Calculated properties

F-adsorbed Al(111) (θ = 10.9 F/nm², initially adsorbate-free surface), reaction 1/2 F2(g) → F(surface), surface area of 0.83 nm² per cell by RPBE//r2SCAN+rVV10 (remark: r2SCAN+rVV10 missed its lab check; a rebuilt layer, which a real surface needn't reach) → mean reaction energy (from zero up to this coverage) -4.09 eV, mean reaction energy (from 7.3 per nm² up to this coverage) -4.09 eV
gas-phase dissociation Ti(OMe)3 → Ti(OMe)2 + OCH3 by ωB97M-V//ωB97X-D3(BJ) (remark: not checked against measurements) → bond dissociation energy at 0 K 4.54 eV
the reaction CH3CH2C(O)CHCHCCHCH* → CH3CH2C(O)CCHCCHCH* + H* on Mo(110) by harmonic transition-state theory on optB88-vdW//rev-vdW-DF2 (remark: the same calculation in rev-vdW-DF2 missed its lab check on barriers) → log10 of the forward rate constant in s⁻¹ (200 °C) 10.5, log10 of the forward rate constant in s⁻¹ (300 °C) 11.1, log10 of the forward rate constant in s⁻¹ (400 °C) 11.4, log10 of the backward rate constant in s⁻¹ (300 °C, per site at unit coverages) 5.9
monoclinic ZrO2 [P21/c], Co on Zr's site, net spin 5 μB at charge +2 and 4 μB at charge +1 by r2SCAN + one-dimensional multiphonon theory with HSE06 coupling (remark: the same atoms are lower as another defect; the spin is unsure; one charge would lose its carrier to a band; the host also self-traps holes; from an extrapolated curve; such values missed their lab check badly, and real capture can be far faster) → direct multiphonon capture cross-section at 300 K (hole capture at charge +1) 4.8e-22 cm²